formula, space group, system, method, remark, result
Ruddlesden-Popper Sr3Fe2O6, -, -, PBEsol+U, not the ground state, magnetic moment per atom 0.91 μ_B/atom
KNaAg2C4N4, P2/m, at 2 GPa, GGA-PBEsol, -, average volume per atom 16.9 Å3/atom
MgZn4SeTe4, "Imm2, no. 44", -, MACE-MPA-0 (machine-learned potential), -, B_0 45 GPa
Ga2AlN3 (gallium aluminum nitride), "C2221, no. 20", -, PET-OMat-S (machine-learned potential), -, "isotropic average of the lattice thermal conductivity tensor at 300 K 84.33 W/m-K; isotopically pure lattice thermal conductivity κ_pure at 300 K, averaged over x, y and z 89.29 W/m-K"
hafnium germanate, "I-4m2, no. 119", at the lattice parameters of HfSnO4, GGA-PBEsol, -, computed band gap E_g 2.07 eV
Sr2CaSbBrCl2, "P4/mmm, no. 123", -, PBEsol+D3, -, hole effective mass (harmonic mean over directions) 0.283 mₑ; polycrystalline shear modulus in the Voigt-Reuss-Hill approximation 19.52 GPa; Hill-averaged Young's modulus 48.82 GPa; C11 78.39 GPa; C12 5.37 GPa; C13 7.59 GPa
SrCd3S4 (strontium cadmium sulfide), "P4/mmm, no. 123", -, AK13, -, average electron effective mass 0.25 mₑ
Mg-Sc-Ga compound MgSc2Ga, "P4/mmm, no. 123", -, GGA-PBEsol, -, lowest optical-branch frequency at the BZ center (negative for an imaginary mode) 126.0 cm⁻¹; phonon contribution to the basal-plane electrical resistivity at 300 K 36.24 uOhm cm; e-ph resistivity at 300 K (I ∥ c) 27.04 uOhm cm; electron-phonon coupling strength λ 0.278; mean free path of electrons at 300 K 4.675 nm
YNaSTe, "R3m, no. 160", at the lattice parameters of YInSTe, PET-MAD-S 1.6 (machine-learned potential), without LO-TO splitting, highest phonon wavenumber at q = 0 (without LO–TO splitting) 241 cm⁻¹
CsRbNa4Cu2S4, "Cmmm, no. 65", -, optB86b-vdW, -, average volume per atom 27.3 Å3/atom
Hf2PtS4Se2, "P3m1, no. 156", -, r2SCAN+D3(BJ), -, formation energy -1.36 eV/atom
ZnCdAl2Cl8, P1, -, rVV10, -, B_0 12 GPa